DFT results

Compound & Space group & System & Method & Result \\
\hline
In₄NP₃ & R3m, no. 160 & -3% uniaxial deformation along [11̄00] & DFT (PBE) & strain energy Es 5.159 meV/atom; σ_uniaxial (tensile > 0) -2.362 GPa \\
Hf3NbO8 & Amm2 & -2% uniaxial strain along [010] & PET-OMat-S (machine-learned potential) & strain energy Es 3.149 meV/atom; σ_uniaxial (tensile > 0) -4.531 GPa \\
silver copper selenide (Ag₂Cu₃Se₄) & P4̄3m, no. 215 & biaxially strained by +1.6% in the (001) plane, cell otherwise fixed & SevenNet-l3i5 (machine-learned potential) & strain energy Es 3.653 meV/atom; avg. in-plane stress (+ = tension) 1.570 GPa \\
aluminum tantalum oxide (AlTaO₄) & Cmc2₁, no. 36 & +6.75% shear deformation between [001] and [010] & PET-OMat-S (machine-learned potential) & strain energy Es 16.78 meV/atom; τ 6.434 GPa \\